Crystal & System & Theory & Remark & Result \\
\hline
CHCCHC on the mixed aluminum/iridium-terminated IrAl (110) surface & - & rev-vdW-DF2 & - & net Bader charge on the adsorbate -1.68 e; work function change on adsorption (one adsorbate per 1.02 nm²) -0.56 eV; highest harmonic wavenumber of the adsorbate 3027 cm-1 \\
CH3CO adsorbed on Al/Co-terminated CoAl(110) & - & rev-vdW-DF2 & - & net Bader charge on the adsorbate -1.00 e; work function change on adsorption (one adsorbate per 0.91 nm²) -0.36 eV; highest harmonic wavenumber of the adsorbate 3015 cm-1 \\
Mo((CH3)3CN)(NH) adsorbed on Mo/N-terminated β-Mo2N(001) & - & rev-vdW-DF2 & the program warned about an electronic state & net Bader charge on the adsorbate -0.82 e; work function change on adsorption (one adsorbate per 1.08 nm²) -0.59 eV; highest harmonic wavenumber of the adsorbate 3432 cm-1 \\
RuCp2 adsorbed on Mo(110), with half a layer of O in threefold hollows (2×1) & adsorbed without dissociation, 0.89/nm² & r2SCAN+rVV10 & - & net Bader charge on the adsorbate 0.09 e; work function change on adsorption -0.80 eV \\
SiH2N(C(CH3)(NCH(CH3)2))(CH(CH3)2) adsorbed on Ni/Si-terminated NiSi(010) (axes b < a < c) & - & rev-vdW-DF2 & - & net Bader charge on the adsorbate -1.05 e; work function change on adsorption (one adsorbate per 1.73 nm²) -0.81 eV; highest harmonic wavenumber of the adsorbate 3028 cm-1 \\
AlH(CH$_3$)$_2$/Al$_3$Sc(111) adsorption system (Al/Sc-terminated, 16.4 Al/nm² preadsorbed) & 1.16 nm² surface supercell & rev-vdW-DF2 & the surface itself rearranges; the layer rearranges into a lower form than its reference; an adsorbed state may be short-lived & net Bader charge on the adsorbate -0.22 e; work function change on adsorption 0.15 eV; highest harmonic wavenumber of the adsorbate 3002 cm-1 \\
SiH$_3$SiH$_2$ on Si-precovered Rh(111) (9.9 Si/nm²) & 1.01 nm² surface supercell & rev-vdW-DF2 & - & net Bader charge on the adsorbate 0.19 e; work function change on adsorption -0.27 eV; highest harmonic wavenumber of the adsorbate 2163 cm-1 \\
dicobalt hexacarbonyl tert-butylacetylene adsorbed on Si(100)-(2×1), with one Cl on each dimer atom & adsorbed without dissociation, 0.42/nm² & r2SCAN+rVV10 & - & net Bader charge on the adsorbate -0.01 e; vacuum level shift on adsorption 0.16 eV \\
atomic H adsorbed on Mo/Si-terminated tetragonal MoSi2(110) & - & rev-vdW-DF2 & - & net Bader charge on the adsorbate -0.34 e; work function change on adsorption (one adsorbate per 1.25 nm²) 0.17 eV; highest harmonic wavenumber of the adsorbate 1668 cm-1 \\
CF3COOH adsorbed on TiN(111), with a full layer of NH in the places of the next N & coverage 1.08 per nm², intact & r2SCAN+rVV10 & an idealized termination & net Bader charge on the adsorbate -0.09 e; work function change on adsorption 1.18 eV \\
atomic Ni adsorbed on Al/Ni-terminated NiAl(110) & - & rev-vdW-DF2 & - & net Bader charge on the adsorbate -0.65 e; work function change on adsorption (one adsorbate per 0.94 nm²) -0.20 eV; highest harmonic wavenumber of the adsorbate 191 cm-1 \\
RuO$_4$ on free-standing monolayer MoS$_2$ with 1/16 of the top-layer S atoms removed & adsorbed without dissociation, 0.72/nm² & r2SCAN+rVV10 & at best metastable, as a reacted form is lower in r2SCAN+rVV10 & net Bader charge on the adsorbate -0.15 e; vacuum level shift on adsorption 0.18 eV \\
adsorbed CHC(CH)N on the Si-terminated (111) surface of CoSi$_2$ at a preadsorbed Si coverage of 16.1 atoms nm⁻² & 1.12 nm² surface supercell & rev-vdW-DF2 & - & net Bader charge on the adsorbate -2.99 e; work function change on adsorption -0.27 eV; highest harmonic wavenumber of the adsorbate 3157 cm-1 \\
hydrogen adatom on oxygen-precovered ruthenium (10$\bar{1}$5) (8.9 × 10¹⁴ O atoms/cm²) & 1.35 nm² surface supercell & rev-vdW-DF2 & the search may have missed a lower arrangement of the layer & net Bader charge on the adsorbate -0.17 e; work function change on adsorption 0.00 eV; highest harmonic wavenumber of the adsorbate 1271 cm-1 \\
atomic Cl adsorbed on bare tetragonal SrTiO3(001), TiO2-ended & adsorbate surface density 0.83 × 10¹⁸ m⁻² & r2SCAN+rVV10 & a self-trapped state could be lower; the gap nearly closes, so it's sensitive to the cell and method; the real surface's reconstruction is left out & net Bader charge on the adsorbate -0.61 e; vacuum level shift on adsorption 0.75 eV; magnitude of the adsorbate's Hirshfeld spin moment 0.00 μB \\
WCl$_5$ adsorbed on amorphous SiO$_2$ functionalized with Si-CH$_3$ groups at 4.1 per nm² & adsorbed without dissociation, 0.69/nm² & r2SCAN+rVV10 & one small patch, and a learned potential made the glass & net Bader charge on the adsorbate -0.05 e; vacuum level shift on adsorption 0.65 eV; magnitude of the adsorbate's Hirshfeld spin moment 0.98 μB \\
atomic O adsorbed on bare tetragonal W2N(001), of the β-Mo2N type & coverage 0.68 per nm² & r2SCAN+rVV10 & the surface is metastable, as it has a lower form & net Bader charge on the adsorbate -0.91 e; work function change on adsorption 0.25 eV; magnitude of the adsorbate's Hirshfeld spin moment 0.00 μB \\
SiH3(NMe2) adsorbed on fluorinated bixbyite Y2O3(111), with 3.1 bridging F per nm² & adsorbed without dissociation, 0.52/nm² & r2SCAN+rVV10 & - & net Bader charge on the adsorbate 0.06 e; vacuum level shift on adsorption 0.14 eV \\
SiI$_2$OC(CH$_3$)(CHC(CH$_3$)(O)) on the Si-terminated PtSi(011) surface (b < a < c) & - & rev-vdW-DF2 & - & net Bader charge on the adsorbate -1.20 e; work function change on adsorption (one adsorbate per 1.58 nm²) -0.42 eV; highest harmonic wavenumber of the adsorbate 3076 cm-1 \\
adsorbed SiF$_4$ on amorphous Al$_2$O$_3$ at an OH coverage of 7.2 groups per nm² & adsorbed without dissociation, 0.90/nm² & r2SCAN+rVV10 & one small patch, and a learned potential made the glass; the surface is metastable, as it has a lower form; a bond of the surface opens & net Bader charge on the adsorbate -0.09 e; vacuum level shift on adsorption 0.39 eV \\
atomic N adsorbed on bare Cu(111) & coverage 1.14 per nm² & r2SCAN+rVV10 & - & net Bader charge on the adsorbate -0.97 e; work function change on adsorption 0.23 eV; magnitude of the adsorbate's Hirshfeld spin moment 0.00 μB \\
cyclo[C(CH$_2$CH$_3$)(SiH)CHCHCHCH] ring on Ni-terminated Ni$_2$Si(100), δ phase, axes ordered b < a < c & - & rev-vdW-DF2 & - & net Bader charge on the adsorbate 0.00 e; work function change on adsorption (one adsorbate per 1.05 nm²) -0.85 eV; highest harmonic wavenumber of the adsorbate 3094 cm-1 \\
Ta(cyclo[CCHCHCHCH]) adsorbed on Si-terminated TaSi2(10-12) & - & rev-vdW-DF2 & - & net Bader charge on the adsorbate -0.04 e; work function change on adsorption (one adsorbate per 1.53 nm²) -0.53 eV; highest harmonic wavenumber of the adsorbate 3146 cm-1 \\
AlMe2(OiPr) adsorbed on bare anatase TiO2(101) & coverage 0.86 per nm², intact & r2SCAN+rVV10 & - & net Bader charge on the adsorbate 0.20 e; vacuum level shift on adsorption -0.32 eV \\